DFT results

Crystal & Symmetry & System & Theory & Remark & Result \\
\hline
gas-phase reaction HfCl2(NH2)2 → HfCl2(NH2) + NH2 & - & - & a collision-limit estimate on ωB97M-V//PBE0-D3(BJ) & not checked against measurements & log10 k∞ (s⁻¹), upper bound, 200 °C -31.1; log10 k∞ (s⁻¹), upper bound, 300 °C -22.6; log10 k∞ (s⁻¹), upper bound, 400 °C -16.6 \\
a Si dangling bond (backed by three Si) near the interface of Al-doped HfO2/SiO2 on Si(001) & - & 0.7 Å into the Si from interface 1, the upper (001) face of Si against SiO2 & HSE06 & one site in one model; this method failed its lab check & effective correlation energy U_eff at charge state 0 0.84 eV \\
a-Al2O3 with an OH site density of 7.2 sites/nm² & - & Mo(CO)6 adsorbed on a full inhibitor layer of acetic acid (bound by AcOH + OH* → C2H3O2* + H2O; 5.4 per nm²), less one molecule per cell,, 1.11 nm² periodic slab, gas held at 10 Pa & transition-state theory on optB88-vdW//r²SCAN+rVV10 & not checked against measurements; one patch of a glass that a learned potential made; the reference layer relaxed to a lower form; the slab has a lower form; with estimated vibrations & log10 of the equilibrium fractional coverage by the intact molecule at 250 °C, ignoring reactions -4.9 \\
clean TiO2 anatase (101) & - & ordered monolayer of the alcohol C12H26O (R-OH → RO* + H*, R = dodecyl, H* on a surface anion), coverage 2.58 molecules nm⁻², 1 per surface cell & rev-vdW-DF2 & this kind of calculation missed its lab check; such changes were mostly too negative; protons moved, so the layer isn't quite the equation's product & coating-induced vacuum level shift without band bending -1.37 eV \\
decomposition of surface-bound HCOOH to surface-bound COOH and hydrogen adatom on Ru(10-11) & - & - & harmonic transition-state theory on rev-vdW-DF2 & this method missed its lab check on barriers & log10 of the forward rate constant in s⁻¹ at 200 °C 13.0; log10 of the forward rate constant in s⁻¹ at 300 °C 13.1; log10 of the forward rate constant in s⁻¹ at 400 °C 13.1; base-10 logarithm of the per-site reverse rate constant in s⁻¹ at 300 °C and unit coverages 4.6; log10 of the reactive sticking coefficient at 300 °C 0.0 \\
CHCHCHCC adsorbed on the Al-terminated RuAl(100) surface & - & - & r²SCAN+rVV10//rev-vdW-DF2 & the same calculation in rev-vdW-DF2 missed its lab check & formation energy referenced to gas-phase CH4 and H2 7.90 eV \\
TiN(001)/a-HfO2/TiN(001) MIM structure with 5.2 added oxygen atoms per nm² & - & Ti atom (bonded to 6 N at 1.74 to 2.55 Å; bonded to the added N; 0.3 Å outside the electrode's outer plane) at N on O's site (2.1 Å into the amorphous HfO2 from the electrode's outer plane) in a stack & r²SCAN ΔSCF & atoms' shifts narrowly missed their lab check; one small model of the interface; the stack has a lower, rebuilt form & Ti 2p core-level shift (CLS) referenced to the same atom in the defect-free cell -0.77 eV \\
gaseous CuClBr & - & name: bromochlorocopper & B2GP-PLYP-D3(BJ)//ωB97X-D3(BJ) & not checked against measurements; the double hybrid and the other functionals disagree & EA_vert 4.91 eV; EA_ad 4.94 eV; vertical detachment energy of the anion 5.08 eV \\
the gas-phase dissociative ionization e⁻ + ZnMe(SMe) → ZnMe⁺ + SMe + 2 e⁻ & - & - & CCSD(T)//ωB97X-D3(BJ) & not checked against measurements & thermochemical onset at 0 K 10.72 eV \\
an extra Nb atom in amorphous W2N & - & relaxed from the largest voids, mean over sites & r2SCAN & a learned potential made the glass & Bader effective charge of Nb at the easiest hop's saddle, positive for electron loss 1.44 e; Bader atomic volume of Nb at the saddle point of the lowest-barrier jump 13.1 Å3; magnetic moment of Nb at the easiest hop's saddle 0.0 μB; distance between Nb and the closest neighboring atom at the saddle point of the lowest-barrier jump 2.06 angstrom \\
subsurface N interstitial in Ir(100) & - & 1.7 N nm⁻², minimum-energy site for 2.15 Å ≤ depth ≤ 4.3 Å & rev-vdW-DF2 & the real surface reconstructs, unlike this one & ν_min(N) (lowest of 3 modes, fixed host) 693 cm^-1; middle of the three vibrational frequencies of N (host atoms fixed) 703 cm^-1; N vibrational frequency (highest of three modes, frozen lattice) 719 cm^-1 \\
monoclinic InAl7N8 & Cm & Mg dopant on an In site, alloy with ordered site occupancies & HSE06 & a further charge may be stable; not checked against measurements & highest stable charge q 0.00 e; q_min (lowest stable charge state) -1 e \\
amorphous multicomponent oxide with In, Ga and Zn cations in a mole ratio of 1:3:2 & - & Ga atom (neighbours O at 1.81, 1.84, 1.86 and 1.87 Å; nearest metal Ga at 3.11 Å; 4.71 Å from the defect) at an O vacancy holding one H (charge 0; as H on metal; the missing O was bonded to 2 Ga and 1 Zn; nearest metals Ga at 1.6 Å, Ga at 1.9 Å, Zn at 2.2 Å, Ga at 3.2 Å and Ga at 3.3 Å) & r2SCAN & not checked against measurements; a learned potential made the glass; this method's Ga and In couplings were 30 to 70% too small in two measured radicals; the isotropic part lacks core polarization; this form is never the stable one in HSE06 & ⁶⁹Ga Fermi-contact hyperfine constant 49.6 MHz; ⁶⁹Ga principal HFCC (smallest in magnitude) 47.1 MHz; ⁶⁹Ga hyperfine tensor eigenvalue of second-largest magnitude 47.7 MHz; principal value of A(⁶⁹Ga) with the largest magnitude 54.0 MHz \\
amorphous form of Ga2O3 & - & O atom (neighbours Ga at 1.90 Å (which has 4 O), Ga at 1.91 Å (4 O), Ga at 2.00 Å (5 O); 2.62 Å from the defect) at an O vacancy (charge +1; the missing O was bonded to 3 Ga; nearest metals Ga at 1.8 Å, Ga at 1.8 Å, Ga at 1.9 Å, Ga at 3.4 Å and Ga at 3.5 Å) & HSE06 on r²SCAN geometries & not checked against measurements; a learned potential made the glass; this form is never the stable one in HSE06 & isotropic component of the ¹⁷O hyperfine tensor -72.0 MHz; smallest-magnitude ¹⁷O A-tensor principal component -59.0 MHz; ¹⁷O hyperfine principal value (intermediate in magnitude) -59.0 MHz; largest-magnitude principal component of the oxygen-17 hyperfine interaction -99.0 MHz \\
amorphous In3GaZn2O8 capped with amorphous Al2O3 & - & In atom (bonded to 5 O at 2.06 to 2.38 Å; 3.8 Å from the defect's centre; 5.0 Å into the amorphous In3GaZn2O8 from the interface) at an O vacancy with added 2 H (charge +4; 2.0 Å into the amorphous In3GaZn2O8 from the interface) in a stack & r²SCAN ΔSCF on HSE06 geometries & atoms' shifts narrowly missed their lab check; one small model of the interface; includes a wider rearrangement of the stack; the passivant doesn't stay bonded at the defect & In 3d XPS peak shift toward higher binding energy from the average position inside the amorphous In3GaZn2O8 before the defect is introduced 1.22 eV \\
amorphous SiO2 surface bearing 4.1 OH groups per nm² & - & reaction O-H* + O-HfCl3* → (O)2HfCl2* + HCl (later ligand exchange; following O-H* + HfCl4 → O-HfCl3* + HCl; the grafted Hf is bonded to one O and one OH of the surface), periodic surface cell, 1.45 nm² & rev-vdW-DF2//r²SCAN+rVV10 & not checked against measurements; one patch of a glass that a learned potential made & net reaction energy to the desorbed, separated products 0.68 eV; pre-desorption reaction energy (to adsorbed products) 0.39 eV; desorption energy of the gas-phase product 0.28 eV \\
amorphous Al3O3N network & - & reaction Al-N + H2O → Al-OH + H-N of one molecule with one Al-N bond, scission of one typical 1.78 Å bond, first shell of attacked Al: 2 O + 2 N, of departing N: 4 Al, Al–N–Al angles involving this bond 94°, 110° and 116° & PBE0-D3(BJ) on r²SCAN+rVV10 geometries & barely checked against measurements; a learned potential made the glass; other bonds change too; probably about 0.2 eV too low, to judge by coupled cluster on molecules; the search is unsure in glasses with a metal; the attacked bond doesn't fully break; a higher saddle may lie on the way & barrier height ΔE‡ relative to the infinitely separated molecule and glass 1.49 eV; activation barrier ΔE‡ referenced to the molecule's most stable precursor state at the bond 1.15 eV \\
bare W(110) surface & - & reaction [C4H12NSi]* + Zr(NMe2)4 → NMe2* + [C4H12NSi]Zr(NMe2)3* (Zr(NMe2)4 = tetrakis(dimethylamido)zirconium) at a full inhibitor layer of bis(dimethylamino)dimethylsilane (bound by SiMe2(NMe2)2 → SiC4H12N* + C2H6N*; 1.3 per nm²), simulation cell cross-section 1.48 nm² & r²SCAN+rVV10 & not checked against measurements; from a constrained structure, not a true saddle & ΔE‡ relative to the separated reactants 2.12 eV; ΔE‡ (from the adsorbed state) 2.92 eV \\
2H-WSe2 & P63/mmc & interstitial H, with the pure elements as reservoirs & HSE06 & not checked against measurements & formation energy with the Fermi level at midgap 1.08 eV; thermodynamically stable charge state at EF = E_VBM + Eg/2 1 e; E_form at the VBM (q = +1) 0.33 eV; E_form at the VBM (q = 0) 1.44 eV \\
aluminum nitride & - & O interstitial, most favourable atomic arrangement for each defect charge & HSE06 & not checked against measurements & ε(0/-2) − E_VBM at ΔV/V = -1.5% (hydrostatic) 3.336 eV; ε(0/-2) − E_VBM at ΔV/V = +1.5% (hydrostatic) 3.311 eV; ε(0/-2) − E_VBM at -2% biaxial (001) strain 3.609 eV; ε(0/-2) − E_VBM at +2% biaxial (001) strain 3.074 eV; (0/-2) charge transition level above the VBM at -1% strain under uniaxial stress along [100], most favorable defect orientation 3.394 eV; (0/-2) charge transition level above the VBM at +1% strain under uniaxial stress along [100], most favorable defect orientation 3.280 eV \\
m-HfO2 (100) slab in vacuum (P21/c, 6 cation layers) & - & 1 O removed per 27 Å² of each surface, with 2 Cl added in place of each & one-shot HSE06 on r²SCAN+rVV10 orbitals and geometries & not checked against measurements; the k-mesh can miss a band edge & χ (bulk CBM, two-surface average) 3.60 eV \\
bare TiN(100) & - & inhibitor layer of ethanol (bound by EtOH → C2H5O* + ½ H2), 1.78 nm² cell, 0.6 molecules per nm² & r²SCAN+rVV10 & - & van der Waals footprint of the molecules as a fraction of the surface area 0.11; diameter of the widest gap between adsorbed molecules 13.2 angstrom; mean vertical distance from the surface to the molecules' topmost atoms 4.0 angstrom \\
oxygen vacancy near the a-SiO2/a-InGaZnO4 interface (model 2) & - & 3.2 Å from interface 1 in a-InGaZnO4, coordinated by 2 Ga and 1 Zn & r2SCAN & one site in one model; a metastable level in HSE06; the glass itself may hold the carrier; not converged with the cell's size; the same calculation in HSE06 missed its lab check & (+1/0) charge transition level above the VBM of amorphous InGaZnO4 1.12 eV \\
reaction MoH(CO)5(g) + e⁻ → MoH(CO)4⁺(g) + CO(g) + 2e⁻ & - & - & r²SCAN-D4//ωB97X-D3(BJ) & not checked against measurements & thermochemical onset at 0 K 9.04 eV \\